DFT results

Formula, System, Functional, Remark, ΔG°(25 °C) [kJ mol⁻¹]
"aqueous conversion of [Ge(C6H5O)(OH)3(H2O)] (trigonal bipyramidal, singlet, ligand bound by 1 phenolic O) to [Ge(C6H5O)(OH)3] (tetrahedral, singlet, ligand bound by 1 phenolic O)", "balanced by liquid water; ligand, in any protonation state: phenolate", ωB97M-V/SMD//B3LYP-D4 with no outer waters, not checked against measurements, -17.0